Computed values

trigonal RbInSiO4 in P31c, #159 by r2SCAN -> me* (∥ ab) 0.47 mₑ, electron effective mass along c 0.54 mₑ
monoclinic Cs2LiVF6 in C2/m, #12 by r2SCAN+U -> electron effective mass along c 35 mₑ
La2H2I3Cl in P3m1 by r2SCAN+rVV10 -> me* (∥ ab) 1.3 mₑ
triclinic Li3WO4 in P-1, #2 by r2SCAN+U -> electron effective mass along c 1.8 mₑ, electron effective mass along an axis tilted 2 degrees from [1−10] 2.6 mₑ, conduction-band effective mass along the [110] axis 22 mₑ